First-principles data

| formula | space group | functional | remark | result |
|---|---|---|---|---|
| FeRhNi6 | Fmmm | r²SCAN | doubtful: it includes the strain energy of another functional's geometry | formation energy -0.04 eV per atom |
| Ta2ReS6 | Cm | r2SCAN+D3(BJ) | - | lattice constant a 5.619 Å; lattice constant b 9.731 Å; lattice constant c 6.367 Å; density 7.385 g/cm³; mean distance to the nearest neighbour 2.407 Å; β of the conventional cell 106.9 ° |